Simulation summary

Q: What does r2SCAN+rVV10 with HSE06 band edges give for the Mo(110)/BaF2(110) interface?
A: The electron barrier is 2.70 eV.

Task: estimate the r2SCAN+rVV10 with HSE06 band edges result for the Cu(110)/As2Se3(010) interface (remark: this method failed a lab check: a barrier's change between two metals on one substrate).
Answer: electron barrier 1.59 eV and hole barrier 0.376 eV

Task: estimate the r2SCAN+rVV10 with HSE06 band edges result for Pm-3m LaCd(110) on F-43m BN(110) (remark: this method failed a lab check: a barrier's change between two metals on one substrate).
Answer: electron barrier 2.50 eV and hole barrier 3.29 eV

Task: estimate the r2SCAN+rVV10 with HSE06 band edges result for the TaC(100)/InGaZnO4(11-20) interface (remark: this method failed a lab check: a barrier's change between two metals on one substrate).
Answer: electron barrier -0.0843 eV and hole barrier 3.07 eV